formula, symmetry, system, method, remark, result, experiment
LaNaO6Ru2, "P4/mmm, tetragonal", -, optB88-vdW, -, density of states within about 0.2 eV of the Fermi level 0.731 states/eV per atom; spin polarisation near the Fermi level 9.68 %; largest spin moment on one atom 0.281 μB, -
wurtzite GaAs, P63mc, -, HSE06@PBE, -, theoretical band gap 1.3 eV, "GaAs (phase not stated): band gap 1.42 eV (approximate, undoped)"
CuSnO2, -, "sheet, +1.6% uniaxial strain in its plane, at right angles to a shortest lattice vector, other dimensions held", optB86b-vdW, doubtful, density of states within about 0.2 eV of the Fermi level 0.288 states/eV per atom, -
AlMgO4Sc, "R3m, rhombohedral", +1.6% uniaxial strain parallel to [11-20], DFT-PBEsol, -, mean transverse strain -0.519 %, -
WMoB4, P-3m1, -1.2% biaxial strain in the (0001) plane, MACE-MPA-0 (machine-learned potential), -, "energy relative to the unstrained cell 5.328 meV/atom; mean in-plane stress, positive in tension -7.674 GPa", -
Mg4SSe2Te, "Cm, monoclinic", -, DFT (r2SCAN), -, mean electron mass 0.23 m_e, -
antiperovskite CInY3, -, -, PET-OMat-S (machine-learned potential), -, lowest optical phonon at the zone centre (negative if imaginary) 96.23 cm⁻¹, -
Al2LiNaO4, "C2221, orthorhombic", -, HSE06@PBE, -, theoretical smallest direct gap 5.832 eV, -
FeGaMo, "I4mm, tetragonal", -, DFT-PBE, doubtful, density of states within about 0.2 eV of the Fermi level 0.746 states/eV per atom; mean Fermi velocity 2.972 10⁵ m/s, -
CdTe2Zn, "R3m, rhombohedral", -2% equibiaxial strain in (0001), DFT-PBE, -, strain normal to the (0001) plane 1.369 %, -
hexagonal MoP, -, -3% uniaxial strain parallel to [11-20], DFT-PBE, -, "density of states within about 0.2 eV of the Fermi level 0.367 states/eV per atom; mean Fermi velocity 6.497 10⁵ m/s; energy relative to the unstrained cell 11.91 meV/atom; uniaxial stress, positive in tension -8.842 GPa", -
SSe5Ti3, "P3m1, trigonal", -, rev-vdW-DF2, -, density 5.014 g/cm³; mean distance to the nearest neighbour 2.524 Å; lattice constant a 3.496 Å; lattice constant c 17.85 Å; mean distance from the Ti site to its 6 nearest neighbours 2.533 Å, -
AlGaN2, "I41/amd, tetragonal", -, DFT-PBEsol, -, theoretical smallest direct gap 1.962 eV, -
WTaGe2Si2, P4mm, -, DFT-PBEsol, -, density of states within about 0.2 eV of the Fermi level 0.240 states/eV per atom, -
WMoSSe3, P3m1, "+2% uniaxial strain along [11-20], other dimensions held", PBE+D3(BJ), -, theoretical band gap 0.6 eV, -
Al6MoO12, R-3, +1.12% shear strain between [11-20] and [1-100], DFT (LDA), doubtful, mean electron mass 6.10 m_e, -